Calculated properties

A neutral Sb vacancy (site 1 of 4) in In2AlPSb2 (space group P3m1) (48-atom cell) was studied in rev-vdW-DF2 (remark: doubtful), where its total spin magnetic moment of the cell equals 0.458 Bohr magnetons and its maximum local spin moment equals 0.037 Bohr magnetons.

Ti incorporated on the Te sublattice (Ti_{Te}) in tellurium trioxide (TeO3) (space group R-3c) (1 in 8) was studied in LDA, where its total spin magnetic moment of the cell equals 2 Bohr magnetons and its maximum local spin moment equals 0.126 Bohr magnetons.

Within TM, a neutral As monovacancy (V_{As}) in Cs4Au2AsBi (space group Amm2) (32-atom cell) (remark: doubtful) is found to have a total spin magnetic moment of the cell of 0.499 Bohr magnetons and a maximum local spin moment of 0.019 Bohr magnetons.

Pb substituting for In in CaInCl3 (space group Cmcm) (1 in 6) was studied in LDA, where its total spin magnetic moment of the cell equals 1 Bohr magnetons and its maximum local spin moment equals 0.252 Bohr magnetons.

A neutral Pt monovacancy (v_{Pt}) (site 3 of 4) in V-Pt-Au compound V2Pt9Au (space group P4/mmm) (24-atom cell) was studied in AM05 (remark: doubtful), where its total spin magnetic moment of the cell equals 0.697 Bohr magnetons.

Within TPSS, Sb incorporated on the S sublattice (Sb_{S}) in B1 lead sulfide (6.25% Sb) (remark: doubtful) is found to have a total spin magnetic moment of the cell of 0.113 Bohr magnetons and a maximum local spin moment of 0.017 Bohr magnetons.

Within r2SCAN, As incorporated on the O sublattice (As_{O}) (site 1 of 2) in Rh2O3(II)-type alumina (1 in 24) is found to have a total spin magnetic moment of the cell of 1 Bohr magnetons and a maximum local spin moment of 0.313 Bohr magnetons.

Within r2SCAN+rVV10, Nb incorporated on the Ti sublattice (Nb_{Ti}) in vanadium titanium oxide V2Ti2O7 (space group C2/m) (1 in 6) is found to have a total spin magnetic moment of the cell of 13 Bohr magnetons and a maximum local spin moment of 1.886 Bohr magnetons.